First-principles data

When the Nb_Zr defect in cubic magnesium fluorozirconate (1-in-4 replacement) is calculated with PBEsol+DMFT, the largest lasting magnetic moment of any d shell in the paramagnetic regime is 0.924 μB and the max. d-shell μ_inst is 1.321 μB. When a (100) slab of Fr₂NbRbTe₄ (space group I-42m, #121) (18.4 Å slab) is calculated with HSE06 (remark: doubtful: the cells may differ in a second way, such as a distortion that only some of them made, so their differences needn't come from the stated change), the surface energy per unit area is 0.08 J m-2. We ran PET-MAD-S 1.6 (machine-learned potential) on a (0001) slab of Ca₂Mg₄Zn (space group R-3m, #166) (7.4 Å slab) and found that its surface energy per unit area is 0.70 J m-2. We ran r2SCAN+SOC on C₃Sc₄ (space group I-43d, #220) and found that its electron effective mass m* is 0.20 m0. When the (11-20) surface of La2PdCuGe2 (space group P-6m2) (6.4 Å film) is calculated with r2SCAN, the average nearest-neighbor distance is 2.645 angstrom, the film thickness measured between the outermost atomic centers is 4.640 angstrom and the smallest interatomic separation is 2.367 angstrom. We ran PBEsol on a (100) slab of In₄MgPt (space group I4/mcm, #140) (6.9 Å slab) and found that its electron work function is 4.01 eV. When a (010) slab of SrTe₄Y₂ (space group Cmcm, #63) (14.2 Å slab) is calculated with PBEsol, the surface energy per unit area is 0.98 J m-2. We ran PET-OMat-S (machine-learned potential) on CoPtNi2Si2 (space group P4mm) and found that its atomic volume is 12.2 Å³ per atom. When a (110) slab of Fe₅Ir (space group P4/mmm, #123) (7.9 Å slab) is calculated with r2SCAN+rVV10, the average DOS within approximately ±0.2 eV of the Fermi level is 0.711 states/eV per atom, the spin polarisation of the electronic states near the Fermi level is -54.88 % and the maximum local spin moment is 3.206 μB. We ran r2SCAN0 on the W_Ge defect in germanium disulphide (space group P4₂/nmc, #137) (1-in-8 replacement) and found that its computed widest band gap in the vicinity of the Fermi level is 1.207 eV and its computed ε(lowest unoccupied) − ε(highest occupied) is 1.207 eV. In the lab, undoped GeS2 (amorphous, glass) shows an optical gap of 3.2 eV (approximate). We ran vdW-DF on the Co_Si defect in GeNi₃Pd₃Si₂ (space group P31m, #157) (1-in-6 replacement) (remark: doubtful: it includes the strain energy of another functional's geometry) and found that its substitution energy E_sub is 2.02 eV. We ran PET-MAD-S 1.6 (machine-learned potential) on CuTa (space group P4/nmm, #129) and found that its enthalpy of formation is 0.09 eV per atom. We ran rev-vdW-DF2 on Br₃ClGaOTa (space group P1, #1) (remark: doubtful) and found that its electron effective mass m* is 0.85 m0. When a 2D sheet of hafnium pentatelluride (space group Cm, #8) (3L) is calculated with r2SCAN+D3(BJ), the cleaving energy is 0.34 J m-2. We ran HSE06 on the (10-10) surface of Ta2Fe3Ga (space group P63/mmc) (8.3 Å film) and found that its magnetic moment per atom is 1.34 μB/atom. We ran r2SCAN+SOC on a (100) slab of AuBi₂Sr (space group P4/nmm, #129) (9.5 Å slab) and found that its average DOS within approximately ±0.2 eV of the Fermi level is 0.524 states/eV per atom. We ran vdW-DF-C09 on the Sb_S defect (site 1 of 2) in CuS₂Y (space group P2₁2₁2₁, #19) (1-in-16 replacement) (remark: doubtful) and found that its total spin magnetic moment of the cell is 0.238 μB and its maximum local spin moment is 0.073 μB. We ran HSE06 on the Y_Sc defect (next to 1 C, 1 N and 4 O) in CNO₂Sc₄ (space group I4/mmm, #139) (1-in-16 replacement) and found that its average DOS within approximately ±0.4 eV of the Fermi level is 0.164 states/eV per atom. We ran HSE06 on the As_Sn defect in antifluorite dicalcium stannide (1-in-8 replacement) and found that its computed ε(lowest unoccupied) − ε(highest occupied) is 0.000 eV. We ran r2SCAN on copper aluminium ditelluride (space group P3m1, #156) and found that its unit-cell edge length a is 4.263 angstrom, its c lattice constant is 7.017 angstrom, its ρ_calc is 5.198 g/cm³, its average nearest-neighbor distance is 2.570 angstrom and its average distance d_avg from Al to the 4 nearest atoms is 2.683 angstrom. When CuAlTe2 (chalcopyrite, I-42d) is measured, the density is 5.47 g/cm³ (298 K). We ran vdW-DF3-opt2 on a (101) slab of Pd₄RhY₅ (space group P4/mmm, #123) (10.1 Å slab) and found that its electron work function is 3.79 eV. When Al₃Ge₂PtY₃ (space group P-62m, #189) is calculated with r2SCAN, the unit-cell edge length a is 6.971 angstrom and the c lattice constant is 4.230 angstrom. When BaSeSrTe (space group R3m, #160) is calculated with r2SCAN, the atomic volume is 37.2 Å³ per atom. We ran PBEsol on a (11-20) slab of NTiV (space group P3m1, #156) (7.2 Å slab) and found that its surface energy per unit area is 3.04 J m-2. We ran MACE-MPA-0 (machine-learned potential) on Ca₄CoIrRu₂Sn₈ (space group Cm, #8) and found that its G_VRH is 29.54 GPa, its E_Hill is 77.18 GPa, its largest normal-mode wavenumber at the simulation cell's Brillouin-zone center is 188.5 cm-1, its excess enthalpy over a mechanical mixture of Amm2 Ca₂RuIrSn₄ and Amm2 Ca₂RuCoSn₄ is -0.033 meV atom⁻¹, its Poisson's ratio (Voigt–Reuss–Hill average) is 0.306 and its isotropic aggregate V_P is 3.812 km s⁻¹. When the neutral Vac_Pd defect (site 3 of 3) in Pd₅Sn (space group Cmmm, #65) (simulation box of 36 atoms) is calculated with r2SCAN+D3(BJ)-ATM, the average DOS within approximately ±0.4 eV of the Fermi level is 0.654 states/eV per atom. When the neutral Vac_Cl defect (site 2 of 3) in Cl₃N₃Ti (space group P-1, #2) (simulation box of 28 atoms) is calculated with r2SCAN+D3(BJ), the computed widest band gap in the vicinity of the Fermi level is 1.831 eV and the computed ε(lowest unoccupied) − ε(highest occupied) is 0.589 eV. When Pd2Au5Ag2 (space group C2/m) is calculated with PBEsol (remark: without LO-TO splitting), the highest optical phonon frequency at Γ is 175 cm-1. When the neutral Cuᵢ defect in AlAs₆Ga₆P (space group R3m, #160) (simulation box of 42 atoms) is calculated with HISS (remark: doubtful), the total spin magnetic moment of the cell is 0.500 μB and the maximum local spin moment is 0.043 μB. We ran HSEsol on a (110) slab of Rh₂ScZr (space group Fm-3m, #225) (4.6 Å slab) and found that its computed band gap is 0.00 eV. When InPd₂Zn (space group P4/mmm, #123) is calculated with BEEF-vdW, the average DOS within approximately ±0.4 eV of the Fermi level is 0.380 states/eV per atom. When a (001) slab of GeNiZr (space group Pnma, #62) (10.9 Å slab) is calculated with r2SCAN, the electron work function is 3.43 eV.